free-standing (100) slab of tetragonal (P42/nmc) ZrO2 with 8 cation layers, hkl in the 3.6 × 3.6 × 5.2 Å cell setting, NH-for-O substitution at 1 per 37 Å² on each face | LDA on r2SCAN+rVV10 geometries (remark: not checked against measurements; it may have no barrier to the lower form; rough, as the bare film leaves this phase; only metastable) | E(products) − E(reactants) per O replaced by NH when the bare slab reacts with NH3 and liberates H2O 1.520 eV
Pca2_1 Hf0.5Zr0.5O2 (011) slab in vacuum (12 cation layers), c as the polar axis, Hf layers alternating with Zr layers, 37 Å² surface cell with 1 H⁺ bound to the negative side and 1 OH⁻ to the positive side | PBEsol on r2SCAN+rVV10 geometries (remark: not checked against measurements; rough, as the bare film leaves this phase) | reaction energy relative to the bare film per pair of charges added to the surfaces, with uptake of H2O (negative if favorable) -1.325 eV
cubic HfO2 (111) slab model (space group P-43m, 5 cation layers, no substrate), O → 2 F substitution, 2 per 44 Å² on each side | PBEsol on r2SCAN+rVV10 geometries (remark: not checked against measurements; the film left that phase as it relaxed, and what it became depends on the search; the bare film was held to its symmetry) | reaction energy relative to the bare film per O replaced by 2 F, consuming HF and releasing H2O (negative if favorable) -2.150 eV